Computed values

1. ordered FePd6Zn0.5Hg0.5 [I4/mmm]: r²SCAN-L magnetic moment 0.56 Bohr magnetons per atom
2. ordered Cd0.8Zn0.2Se0.4Te0.6 [Imm2], (010)-oriented surface, 4.4 Å thick: optB88-vdW (remark: doubtful: it includes the strain energy of another functional's geometry) surface energy 0.36 J m-2